Computed values

crystal; symmetry; theory; result
Mn2Zn2Sn2AgCuSe8; C2, No. 5; GGA-PBEsol; "mean Cu–neighbor distance (4 nearest neighbors) 2.390 Å; mean Ag–neighbor distance (4 nearest neighbors) 2.591 Å"
CuYSe2; P2/m, No. 10; r²SCAN; mean Cu–neighbor distance (4 nearest neighbors) 2.459 Å
Zn2AgCu3Si2Te8; C2, No. 5; GGA-PBEsol; "mean Cu–neighbor distance (4 nearest neighbors) 2.536 Å; mean Ag–neighbor distance (4 nearest neighbors) 2.686 Å"